Relaxed structures from a DFT study of interstitial C near the interface of Al2O3 on 4H-SiC(0001)

They can include metastable forms and reference structures, such as a clean host or a free molecule. Learned potentials proposed many of the starting structures, and made any amorphous part.

A periodic cell (Al50C76H4O81Si75), relaxed in HSE06:
286
Lattice="11.0974 0 0 -0.4268 11.0892 0 0.2194 0.2714 24.2736" pbc="T T T"
C 8.165 0.782 0.129
C 10.314 3.064 0.22
C 7.302 3.731 0.218
C 4.269 4.422 0.183
C 6.472 6.64 0.231
C 0.425 8.189 0.219
C 5.575 9.612 0.187
C 0.044 0.075 0.289
C 5.163 1.5 0.321
C 3.415 7.5 0.266
C 8.67 8.896 0.252
C 2.573 10.464 0.272
C 2.203 2.32 0.373
C 1.278 5.215 0.364
C 9.448 5.961 0.431
Si 6.474 0.249 0.811
Si 8.596 2.505 0.796
Si 5.596 3.252 0.848
Si 4.726 6.175 0.768
Si 6.884 8.385 0.793
Si 0.448 1.823 0.885
Si 7.719 5.432 0.908
Si 1.693 6.994 0.867
Si 3.908 9.192 0.9
Si 0.862 9.883 0.888
Si 8.989 10.665 0.859
Si 3.478 1.055 0.986
Si 2.624 4.036 1.006
Si 9.902 7.681 0.994
Si 10.695 4.72 1.053
C 6.463 0.276 2.728
C 8.595 2.501 2.727
C 4.728 6.205 2.705
C 6.901 8.419 2.712
C 3.465 1.038 2.829
C 0.485 1.783 2.78
C 5.596 3.249 2.752
C 7.726 5.451 2.791
C 1.744 6.945 2.773
C 9.875 7.685 2.846
C 3.882 9.184 2.774
C 0.908 9.905 2.778
C 9.017 10.647 2.756
C 2.611 4.004 2.851
C 10.713 4.719 2.884
Si 1.75 0.537 3.421
Si 9.865 1.282 3.395
Si 6.888 2.008 3.365
Si 3.907 2.768 3.436
Si 8.992 4.213 3.432
Si 6.012 4.975 3.386
Si 3.041 5.738 3.417
Si 8.155 7.183 3.406
Si 5.18 7.927 3.354
Si 2.18 8.669 3.409
Si 10.294 9.42 3.418
Si 7.311 10.141 3.377
Si 4.337 10.89 3.412
Si 0.905 3.489 3.463
Si 0.056 6.455 3.46
C 1.759 0.532 5.31
C 9.873 1.277 5.295
C 6.884 2.006 5.273
C 3.903 2.754 5.317
C 0.913 3.484 5.338
C 9.009 4.221 5.317
C 6.021 4.972 5.283
C 3.044 5.718 5.309
C 0.058 6.446 5.335
C 8.16 7.187 5.296
C 5.178 7.925 5.263
C 2.187 8.662 5.301
C 10.299 9.415 5.303
C 7.311 10.138 5.276
C 4.325 10.883 5.297
Si 6.46 0.28 5.908
Si 3.471 1.025 5.928
Si 0.483 1.759 5.944
Si 8.584 2.497 5.925
Si 5.615 3.245 5.917
Si 2.622 3.986 5.939
Si 10.722 4.716 5.947
Si 7.731 5.463 5.917
Si 4.754 6.206 5.918
Si 1.764 6.94 5.944
Si 9.869 7.687 5.925
Si 6.88 8.417 5.911
Si 3.899 9.154 5.914
Si 0.91 9.893 5.931
Si 9.015 10.64 5.917
C 6.452 0.271 7.79
C 3.473 1.022 7.812
C 0.493 1.755 7.831
C 8.584 2.494 7.812
C 5.622 3.245 7.803
C 2.626 3.977 7.823
C 10.729 4.712 7.832
C 7.748 5.465 7.796
C 4.76 6.2 7.805
C 1.765 6.926 7.827
C 9.875 7.686 7.802
C 6.881 8.411 7.796
C 3.896 9.149 7.804
C 0.916 9.881 7.814
C 9.017 10.636 7.8
Si 8.146 0.763 8.429
Si 5.189 1.515 8.426
Si 10.293 2.979 8.445
Si 7.327 3.755 8.442
Si 4.337 4.472 8.434
Si 9.451 5.967 8.438
Si 6.472 6.684 8.444
Si 3.474 7.423 8.44
Si 8.585 8.909 8.431
Si 5.603 9.634 8.443
Si 2.619 10.387 8.446
Si 10.734 11.11 8.438
Si 2.207 2.254 8.465
Si 1.347 5.197 8.464
Si 0.483 8.156 8.454
C 8.12 0.751 10.315
C 5.195 1.526 10.298
C 10.28 2.965 10.334
C 7.341 3.778 10.348
C 4.343 4.464 10.323
C 9.475 5.985 10.309
C 6.485 6.671 10.331
C 3.467 7.407 10.33
C 8.58 8.914 10.309
C 5.59 9.613 10.338
C 2.619 10.389 10.341
C 10.739 11.094 10.324
C 2.22 2.255 10.387
C 1.356 5.174 10.37
C 0.493 8.14 10.355
Si 0.489 1.739 10.912
Si 8.549 2.47 10.885
Si 5.641 3.248 10.898
Si 10.714 4.713 10.934
Si 4.779 6.192 10.927
Si 3.882 9.123 10.925
Si 8.998 10.637 10.887
Si 6.407 0.247 10.975
Si 3.515 1.02 10.974
Si 2.661 3.979 10.985
Si 7.81 5.513 11.013
Si 1.769 6.893 10.96
Si 9.863 7.708 10.964
Si 6.88 8.392 10.979
Si 0.921 9.861 10.962
H 0.508 1.685 12.395
H 4.751 6.181 12.416
O 8.382 2.381 12.53
O 10.639 4.72 12.52
O 9.049 10.729 12.522
O 6.165 0.198 12.586
O 3.66 1.018 12.625
O 5.667 3.258 12.558
O 1.87 6.863 12.626
O 9.731 7.906 12.62
O 6.902 8.235 12.577
O 3.737 9.166 12.582
O 0.902 9.673 12.614
O 2.86 4.046 12.676
O 8.068 5.668 12.656
Al 4.22 10.749 13.418
Al 9.347 4.307 13.635
Al 8.098 7.426 13.569
Al 2.09 8.489 13.639
Al 9.518 1.094 13.714
Al 4.223 3.152 13.69
Al 10.055 9.468 13.669
Al 7.004 2.493 13.804
Al 2.559 5.499 13.939
O 10.216 2.716 14.069
O 10.369 11.131 14.421
O 7.972 1.085 14.629
O 7.806 3.893 14.586
O 8.646 8.906 14.617
O 2.745 10.024 14.597
O 5.458 2.285 14.706
O 2.835 7.144 14.747
O 4.024 4.63 14.766
O 0.44 8.891 14.831
C 1.951 1.575 14.852
O 3.164 1.933 14.946
Al 0.943 10.732 14.89
Al 0.537 2.964 14.995
O 1.264 4.642 14.964
O 9.8 5.348 15.055
O 7.589 6.841 15.245
O 5.061 10.689 15.16
Al 7.091 0.194 15.805
Al 7.943 5.19 15.784
Al 0.147 5.57 16.018
Al 4.724 1.44 16.101
Al 3.79 9.707 16.1
Al 8.102 8.415 16.231
Al 4.503 4.494 16.458
Al 2.832 7.241 16.503
O 10.907 2.451 16.601
O 0.97 6.962 16.66
Al 0.334 8.659 16.7
O 0.499 10.69 16.695
O 6.3 4.465 16.801
O 4.522 8.093 16.816
O 6.368 1.409 16.942
O 2.293 8.953 16.907
O 7.317 10.05 16.884
O 3.424 11.221 17.04
O 4.142 2.864 17.154
O 9.651 8.459 17.186
O 8.951 5.15 17.328
O 3.273 5.618 17.294
Al 0.18 1.021 17.583
O 0.382 4.734 17.645
Al 6.813 2.968 17.72
O 7.258 7.48 17.716
Al 10.035 3.632 17.767
Al 1.899 10.525 17.873
O 8.514 2.708 18.126
Al 5.603 7.832 18.214
O 1.825 1.192 18.353
Al 1.911 5.197 18.434
Al 8.644 6.557 18.369
Al 3.324 2.144 18.536
O 9.606 11.265 18.543
O 0.54 9.073 18.649
Al 7.098 10.36 18.681
O 5.516 9.529 18.897
Al 9.866 9.12 19.022
O 10.659 2.613 19.196
O 2.413 3.584 19.202
Al 9.125 1.505 19.41
O 6.142 3.495 19.383
O 2.637 10.07 19.389
O 4.591 1.213 19.501
O 5.344 6.498 19.522
O 9.803 7.29 19.464
O 7.36 0.854 19.563
O 8.148 9.334 19.621
O 1.69 6.456 19.703
Al 4.271 10.496 19.693
O 8.122 5.556 19.756
Al 1.758 8.448 19.845
Al 6.466 5.155 19.945
Al 1.042 2.837 20.084
Al 5.905 2.077 20.468
O 3.379 8.175 20.585
Al 9.41 6.307 20.938
O 10.181 9.742 20.944
O 1.51 1.375 21.048
Al 4.403 6.922 21.067
O 9.607 1.207 21.209
O 0.678 4.171 21.18
Al 1.49 5.811 21.433
Al 8.503 9.204 21.418
Al 11.135 0.293 21.501
O 1.348 9.072 21.539
O 4.497 10.346 21.455
O 4.412 2.57 21.625
O 3.412 5.492 21.615
O 8.263 7.417 21.726
O 7.191 2.355 21.804
O 6.445 5.165 21.784
O 11.005 6.836 21.754
O 5.713 7.893 21.866
O 9.24 4.697 22.012
Al 3.01 9.342 22.048
O 7.261 10.378 21.981
Al 2.98 1.45 22.131
Al 8.249 0.962 22.387
Al 7.648 3.971 22.525
Al 5.743 9.612 22.494
Al 3.926 4.075 22.625
Al 6.868 6.797 22.577
Al -0.014 8.51 22.555
Al 10.835 4.2 22.727
O 2.736 10.965 23.047
O 3.51 8.049 23.127
O 9.362 9.142 23.128
O 0.366 0.341 23.151
O 2.598 2.814 23.193
O 1.222 5.247 23.224
H 5.357 1.768 23.502
H 9.72 6.276 23.617

A periodic cell (Al50C76H4O81Si75), relaxed in HSE06:
286
Lattice="11.0974 0 0 -0.4268 11.0892 0 0.2194 0.2714 24.2736" pbc="T T T"
C 8.162 0.782 0.13
C 10.312 3.066 0.222
C 7.3 3.732 0.219
C 4.267 4.422 0.184
C 6.47 6.64 0.23
C 0.42 8.192 0.217
C 5.572 9.612 0.188
C 0.041 0.075 0.29
C 5.161 1.5 0.323
C 3.412 7.503 0.267
C 8.665 8.897 0.256
C 2.57 10.466 0.269
C 2.2 2.322 0.372
C 1.276 5.218 0.369
C 9.446 5.961 0.433
Si 6.472 0.248 0.807
Si 8.594 2.505 0.791
Si 5.594 3.253 0.844
Si 4.723 6.175 0.763
Si 6.88 8.384 0.791
Si 0.446 1.824 0.882
Si 7.717 5.432 0.903
Si 1.689 6.997 0.863
Si 3.905 9.194 0.896
Si 0.86 9.883 0.883
Si 8.985 10.666 0.856
Si 3.475 1.056 0.983
Si 2.622 4.037 1.004
Si 9.899 7.682 0.99
Si 10.693 4.721 1.052
C 6.461 0.276 2.728
C 8.593 2.501 2.728
C 4.726 6.205 2.704
C 6.899 8.418 2.712
C 3.463 1.038 2.83
C 0.483 1.783 2.781
C 5.595 3.248 2.752
C 7.724 5.45 2.791
C 1.742 6.945 2.773
C 9.873 7.685 2.845
C 3.88 9.184 2.774
C 0.906 9.905 2.778
C 9.015 10.648 2.758
C 2.609 4.003 2.852
C 10.711 4.719 2.887
Si 5.178 7.926 3.349
Si 1.748 0.537 3.416
Si 9.863 1.282 3.392
Si 6.886 2.007 3.361
Si 3.906 2.768 3.431
Si 8.989 4.213 3.429
Si 6.01 4.975 3.382
Si 3.04 5.738 3.412
Si 8.152 7.182 3.402
Si 2.179 8.669 3.404
Si 10.291 9.419 3.412
Si 7.309 10.14 3.372
Si 4.336 10.889 3.407
Si 0.903 3.489 3.46
Si 0.054 6.456 3.456
C 1.757 0.531 5.312
C 9.871 1.277 5.301
C 6.882 2.005 5.272
C 3.902 2.753 5.316
C 0.911 3.483 5.342
C 9.007 4.22 5.317
C 6.02 4.971 5.281
C 3.043 5.717 5.307
C 0.056 6.446 5.334
C 8.158 7.184 5.294
C 5.177 7.922 5.258
C 2.185 8.66 5.298
C 10.296 9.413 5.3
C 7.31 10.136 5.273
C 4.324 10.881 5.294
Si 6.46 0.278 5.903
Si 3.473 1.023 5.919
Si 0.482 1.759 5.936
Si 8.578 2.498 5.92
Si 5.615 3.246 5.914
Si 2.625 3.987 5.932
Si 10.719 4.719 5.94
Si 7.728 5.461 5.916
Si 4.754 6.204 5.915
Si 1.763 6.938 5.939
Si 9.865 7.684 5.921
Si 6.879 8.414 5.906
Si 3.9 9.149 5.905
Si 0.906 9.888 5.919
Si 9.011 10.636 5.909
C 6.455 0.267 7.783
C 3.478 1.015 7.808
C 8.576 2.494 7.813
C 5.622 3.244 7.8
C 2.63 3.979 7.823
C 10.729 4.717 7.83
C 7.745 5.462 7.797
C 4.759 6.196 7.801
C 1.764 6.922 7.822
C 9.871 7.684 7.799
C 6.88 8.409 7.791
C 3.897 9.142 7.791
C 0.912 9.873 7.804
C 9.012 10.633 7.8
C 0.491 1.755 7.853
Si 8.14 0.76 8.432
Si 5.199 1.512 8.422
Si 2.234 2.26 8.434
Si 10.27 2.999 8.416
Si 4.344 4.471 8.44
Si 9.444 5.97 8.439
Si 6.469 6.684 8.443
Si 3.475 7.417 8.438
Si 8.58 8.903 8.433
Si 5.602 9.63 8.439
Si 2.62 10.37 8.429
Si 10.725 11.083 8.408
Si 7.318 3.757 8.454
Si 1.349 5.2 8.467
Si 0.48 8.146 8.452
C 8.118 0.751 10.316
C 5.198 1.518 10.284
C 10.269 2.976 10.34
C 4.345 4.456 10.326
C 9.471 5.985 10.306
C 6.483 6.673 10.322
C 3.467 7.396 10.322
C 0.49 8.137 10.345
C 8.582 8.917 10.308
C 5.59 9.609 10.327
C 2.616 10.362 10.306
C 10.738 11.088 10.337
C 2.229 2.251 10.407
C 7.337 3.775 10.361
C 1.359 5.173 10.37
Si 0.49 1.75 10.538
Si 3.534 0.967 10.947
Si 8.529 2.463 10.911
Si 5.633 3.233 10.922
Si 10.72 4.74 10.939
Si 4.782 6.189 10.931
Si 3.886 9.108 10.924
Si 8.978 10.635 10.907
Si 6.402 0.236 10.987
Si 2.671 3.997 11.018
Si 7.803 5.521 11.027
Si 1.772 6.898 10.971
Si 9.863 7.708 10.97
Si 6.876 8.391 10.981
Si 0.941 9.841 10.966
H 4.764 6.183 12.416
O 3.695 0.892 12.549
O 8.403 2.379 12.547
O 10.64 4.733 12.516
O 9.07 10.742 12.526
O 6.19 0.17 12.592
O 5.656 3.215 12.574
O 8.04 5.707 12.649
O 1.859 6.867 12.626
O 9.74 7.906 12.617
O 6.905 8.252 12.574
O 3.752 9.134 12.568
O 0.904 9.664 12.6
O 2.875 4.06 12.684
Al 4.225 10.712 13.429
H 1.807 1.547 13.525
Al 8.09 7.42 13.572
Al 9.451 4.258 13.7
Al 2.073 8.475 13.674
Al 10.084 9.446 13.699
Al 9.532 1.068 13.769
Al 7.047 2.515 13.839
Al 4.244 3.118 13.784
O 10.333 2.664 14.024
Al 2.568 5.468 13.978
O 10.357 11.094 14.453
C 1.96 1.556 14.621
O 7.892 3.896 14.591
O 8.654 8.891 14.612
O 2.769 9.981 14.597
O 7.991 1.093 14.663
O 3.336 1.907 14.826
O 5.58 2.384 14.803
O 4.045 4.651 14.783
O 2.825 7.122 14.756
O 0.463 8.884 14.823
Al 0.974 10.799 14.897
O 1.285 4.607 14.995
Al 0.633 2.866 15.066
O 9.837 5.36 15.067
O 7.592 6.839 15.25
O 5.067 10.683 15.15
Al 7.058 0.221 15.827
Al 7.962 5.197 15.794
Al 0.18 5.548 16.039
Al 4.651 1.496 16.067
Al 3.796 9.72 16.107
Al 8.104 8.426 16.233
Al 4.518 4.507 16.475
Al 2.84 7.244 16.512
O 10.852 2.452 16.628
O 0.977 6.96 16.674
Al 0.347 8.662 16.697
O 0.502 10.661 16.697
O 6.32 4.48 16.809
O 4.533 8.098 16.812
O 2.304 8.95 16.926
O 7.316 10.061 16.884
O 6.322 1.387 16.985
O 3.407 11.235 17.04
O 4.148 2.899 17.193
O 9.657 8.469 17.185
O 8.962 5.159 17.334
O 3.284 5.631 17.314
Al 0.18 0.999 17.543
Al 6.787 2.957 17.715
O 0.39 4.724 17.666
O 7.266 7.491 17.721
Al 10.02 3.636 17.788
Al 1.901 10.531 17.876
O 8.49 2.709 18.127
Al 5.608 7.84 18.21
O 1.801 1.199 18.358
Al 1.919 5.197 18.444
Al 8.647 6.562 18.37
Al 3.311 2.144 18.536
O 9.614 11.284 18.55
O 0.54 9.072 18.66
Al 7.094 10.375 18.678
O 5.517 9.534 18.902
Al 9.867 9.121 19.013
O 10.614 2.664 19.249
O 2.409 3.585 19.22
Al 9.123 1.522 19.412
O 6.137 3.497 19.39
O 2.632 10.08 19.4
O 4.576 1.217 19.517
O 5.351 6.5 19.519
O 9.799 7.299 19.469
O 7.355 0.858 19.586
O 8.154 9.353 19.621
O 1.693 6.46 19.713
Al 4.269 10.503 19.69
O 8.124 5.56 19.76
Al 1.761 8.449 19.842
Al 6.469 5.153 19.939
Al 1.028 2.843 20.082
Al 5.908 2.074 20.463
O 3.386 8.179 20.582
Al 9.408 6.31 20.937
O 10.186 9.734 20.966
O 1.502 1.38 21.053
Al 4.405 6.92 21.053
O 9.602 1.198 21.219
O 0.687 4.175 21.194
Al 1.488 5.817 21.435
Al 8.499 9.208 21.414
Al 11.133 0.296 21.501
O 1.354 9.064 21.541
O 4.497 10.348 21.457
O 4.414 2.574 21.635
O 3.414 5.499 21.621
O 8.261 7.421 21.727
O 7.187 2.356 21.813
O 6.445 5.166 21.784
O 10.999 6.836 21.761
O 5.708 7.89 21.869
O 9.237 4.7 22.018
Al 3.013 9.345 22.04
O 7.256 10.374 21.989
Al 2.979 1.455 22.122
Al 8.242 0.96 22.382
Al 7.646 3.972 22.521
Al -0.024 8.522 22.54
Al 5.738 9.608 22.491
Al 3.925 4.077 22.62
Al 6.866 6.796 22.571
Al 10.835 4.205 22.725
O 2.735 10.97 23.047
O 3.511 8.062 23.133
O 9.353 9.143 23.135
O 0.368 0.335 23.154
O 2.595 2.815 23.196
O 1.22 5.252 23.233
H 5.352 1.769 23.503
H 9.722 6.276 23.619

A periodic cell (Al50C76H4O81Si75, charge -1, net moment 1 μB), relaxed in HSE06:
286
Lattice="11.0974 0 0 -0.4268 11.0892 0 0.2194 0.2714 24.2736" pbc="T T T"
C 8.161 0.783 0.127
C 10.312 3.066 0.218
C 7.3 3.733 0.216
C 4.267 4.423 0.182
C 6.47 6.641 0.228
C 0.42 8.192 0.214
C 5.571 9.613 0.185
C 0.04 0.075 0.286
C 5.16 1.501 0.32
C 3.412 7.504 0.266
C 8.664 8.897 0.253
C 2.57 10.467 0.265
C 2.2 2.322 0.37
C 1.276 5.22 0.368
C 9.446 5.962 0.43
Si 6.471 0.249 0.808
Si 8.593 2.506 0.792
Si 5.594 3.253 0.845
Si 4.723 6.176 0.765
Si 6.879 8.386 0.792
Si 0.445 1.824 0.881
Si 7.717 5.433 0.904
Si 1.689 6.998 0.866
Si 3.904 9.195 0.897
Si 0.859 9.884 0.883
Si 8.985 10.666 0.856
Si 3.475 1.057 0.982
Si 2.622 4.038 1.004
Si 9.899 7.683 0.991
Si 10.692 4.722 1.052
C 6.46 0.277 2.725
C 8.592 2.502 2.724
C 5.594 3.249 2.75
C 4.725 6.206 2.702
C 6.898 8.419 2.711
C 3.463 1.038 2.826
C 0.482 1.783 2.776
C 2.609 4.004 2.849
C 7.724 5.451 2.789
C 1.742 6.946 2.772
C 9.873 7.685 2.843
C 3.88 9.185 2.772
C 0.906 9.906 2.774
C 9.014 10.648 2.754
C 10.71 4.72 2.883
Si 1.748 0.538 3.418
Si 9.862 1.282 3.394
Si 6.886 2.008 3.364
Si 3.905 2.768 3.434
Si 8.989 4.213 3.432
Si 6.01 4.975 3.385
Si 3.039 5.738 3.415
Si 8.152 7.183 3.405
Si 5.177 7.928 3.352
Si 2.178 8.67 3.407
Si 10.291 9.42 3.415
Si 7.309 10.141 3.375
Si 4.335 10.89 3.41
Si 0.903 3.489 3.462
Si 0.053 6.456 3.459
C 1.757 0.532 5.305
C 9.87 1.278 5.293
C 6.882 2.006 5.27
C 3.901 2.753 5.314
C 0.911 3.484 5.335
C 9.007 4.22 5.316
C 6.019 4.971 5.28
C 3.042 5.717 5.306
C 0.055 6.446 5.332
C 8.157 7.185 5.293
C 5.176 7.923 5.259
C 2.185 8.661 5.296
C 10.296 9.415 5.298
C 7.309 10.138 5.272
C 4.324 10.883 5.293
Si 6.459 0.28 5.907
Si 3.469 1.024 5.927
Si 0.481 1.759 5.943
Si 8.581 2.497 5.927
Si 5.614 3.245 5.918
Si 2.621 3.985 5.94
Si 10.72 4.716 5.948
Si 7.729 5.461 5.919
Si 4.752 6.204 5.918
Si 1.762 6.939 5.943
Si 9.866 7.686 5.924
Si 6.878 8.416 5.909
Si 3.898 9.152 5.911
Si 0.906 9.892 5.927
Si 9.012 10.64 5.916
C 6.453 0.269 7.786
C 3.472 1.02 7.807
C 0.491 1.754 7.825
C 8.581 2.494 7.812
C 5.621 3.244 7.8
C 2.626 3.975 7.821
C 10.728 4.711 7.828
C 7.745 5.462 7.796
C 4.758 6.196 7.802
C 1.763 6.923 7.822
C 9.872 7.685 7.798
C 6.88 8.41 7.791
C 3.895 9.145 7.795
C 0.912 9.879 7.804
C 9.014 10.637 7.797
Si 8.144 0.763 8.435
Si 5.189 1.512 8.425
Si 10.292 2.978 8.446
Si 4.336 4.468 8.439
Si 9.449 5.965 8.439
Si 6.47 6.684 8.444
Si 3.473 7.42 8.439
Si 8.583 8.909 8.432
Si 5.601 9.632 8.44
Si 2.616 10.381 8.437
Si 10.732 11.109 8.436
Si 2.205 2.252 8.467
Si 7.323 3.753 8.452
Si 1.346 5.195 8.467
Si 0.481 8.154 8.452
C 8.12 0.752 10.32
C 5.196 1.519 10.289
C 10.28 2.965 10.328
C 4.343 4.459 10.325
C 9.472 5.984 10.305
C 6.482 6.673 10.324
C 3.465 7.401 10.322
C 0.491 8.137 10.346
C 8.579 8.916 10.306
C 5.588 9.611 10.329
C 2.615 10.376 10.32
C 10.738 11.092 10.314
C 2.219 2.25 10.383
C 7.338 3.776 10.359
C 1.356 5.171 10.369
Si 0.487 1.736 10.916
Si 8.554 2.472 10.897
Si 5.634 3.237 10.915
Si 10.712 4.713 10.931
Si 4.778 6.189 10.927
Si 3.879 9.118 10.92
Si 9.002 10.639 10.895
Si 6.404 0.242 10.982
Si 3.514 1.003 10.957
Si 2.662 3.973 11
Si 7.806 5.519 11.021
Si 1.767 6.892 10.963
Si 9.863 7.708 10.963
Si 6.878 8.394 10.978
Si 0.92 9.858 10.955
H 0.49 1.682 12.394
H 4.757 6.184 12.414
O 8.418 2.389 12.543
O 10.638 4.725 12.514
O 9.071 10.738 12.526
O 6.17 0.175 12.588
O 3.672 0.961 12.582
O 5.655 3.22 12.568
O 8.049 5.703 12.65
O 1.861 6.864 12.622
O 9.736 7.909 12.613
O 6.905 8.251 12.574
O 3.74 9.151 12.568
O 0.897 9.674 12.601
O 2.861 4.043 12.677
Al 4.208 10.735 13.422
Al 8.098 7.426 13.565
Al 9.549 1.103 13.74
Al 4.211 3.076 13.749
Al 9.421 4.287 13.687
Al 2.073 8.479 13.655
Al 10.077 9.469 13.678
Al 7.04 2.517 13.82
Al 2.564 5.466 13.954
O 10.275 2.714 14.109
O 10.357 11.114 14.459
O 7.995 1.095 14.641
O 7.856 3.912 14.585
O 8.662 8.895 14.612
O 2.767 9.99 14.594
O 2.831 7.122 14.746
O 5.558 2.345 14.769
O 4.026 4.619 14.77
O 0.461 8.886 14.811
C 1.981 1.56 14.898
O 3.315 1.897 14.891
Al 0.975 10.798 14.873
O 1.266 4.634 14.979
Al 0.623 2.895 15.06
O 9.806 5.404 15.054
O 7.568 6.856 15.247
O 5.063 10.691 15.157
Al 7.074 0.22 15.806
Al 7.946 5.21 15.781
Al 0.158 5.566 16.019
Al 4.683 1.473 16.077
Al 3.794 9.718 16.103
Al 8.101 8.425 16.224
Al 4.505 4.493 16.456
Al 2.835 7.239 16.499
O 10.839 2.455 16.643
O 0.972 6.965 16.665
Al 0.34 8.665 16.677
O 0.484 10.624 16.699
O 6.305 4.484 16.803
O 4.532 8.094 16.809
O 2.306 8.946 16.921
O 7.318 10.062 16.876
O 6.343 1.389 16.974
O 3.421 11.224 17.062
O 4.166 2.886 17.196
O 9.651 8.456 17.186
O 8.946 5.159 17.326
O 3.275 5.623 17.302
Al 0.18 0.983 17.505
Al 6.781 2.966 17.707
O 0.373 4.737 17.651
O 7.263 7.493 17.723
Al 10.011 3.637 17.785
Al 1.893 10.518 17.872
O 8.478 2.716 18.13
Al 5.606 7.839 18.204
O 1.789 1.182 18.356
Al 1.906 5.194 18.426
Al 8.646 6.563 18.362
O 10.04 0.21 18.542
Al 3.299 2.129 18.517
O 0.54 9.062 18.663
Al 7.097 10.378 18.67
O 5.52 9.533 18.898
Al 9.87 9.111 19.009
O 2.395 3.576 19.198
O 10.589 2.697 19.273
Al 9.122 1.532 19.407
O 6.134 3.498 19.388
O 2.631 10.071 19.398
O 4.57 1.217 19.516
O 5.349 6.499 19.517
O 9.797 7.294 19.468
O 7.351 0.858 19.584
O 8.158 9.357 19.616
O 1.691 6.451 19.707
Al 4.268 10.504 19.679
O 8.123 5.561 19.755
Al 1.76 8.442 19.84
Al 6.469 5.153 19.934
Al 1.02 2.843 20.076
Al 5.906 2.072 20.456
O 3.382 8.169 20.582
Al 9.406 6.307 20.934
O 1.499 1.381 21.049
O 10.187 9.731 20.963
Al 4.408 6.916 21.05
O 9.598 1.192 21.217
O 0.697 4.173 21.197
Al 1.491 5.815 21.431
Al 8.499 9.209 21.41
O 4.496 10.342 21.448
Al 11.13 0.295 21.496
O 1.354 9.059 21.54
O 4.414 2.573 21.633
O 3.417 5.495 21.618
O 8.26 7.421 21.723
O 7.187 2.357 21.809
O 6.447 5.167 21.781
O 10.999 6.834 21.756
O 5.708 7.888 21.865
O 9.239 4.699 22.015
Al 3.013 9.343 22.036
O 7.254 10.372 21.986
Al 2.977 1.455 22.117
Al 8.239 0.958 22.381
Al 7.646 3.971 22.519
Al -0.024 8.52 22.54
Al 5.735 9.607 22.489
Al 3.925 4.075 22.62
Al 6.867 6.796 22.571
Al 10.838 4.207 22.724
O 2.737 10.97 23.041
O 0.369 0.332 23.149
O 3.513 8.063 23.131
O 9.352 9.141 23.132
O 2.594 2.815 23.193
O 1.222 5.256 23.231
H 5.353 1.77 23.5
H 9.72 6.277 23.616
